DFT results

Task: estimate the HSE06 on r2SCAN geometries result for an O atom (bonded to 2 In, 1 Ga and 1 Zn; 3.63 Å from the defect) at an O vacancy (charge +2; the missing O was bonded to 3 In and 1 Zn; nearest metals In at 2.2 Å, In at 2.4 Å, Zn at 2.5 Å, In at 2.5 Å and Zn at 3.1 Å) in amorphous InGaZnO4 (remark: such values missed their lab check; a learned potential made the glass).
Answer: NQCC C_Q for ¹⁷O -3.06 MHz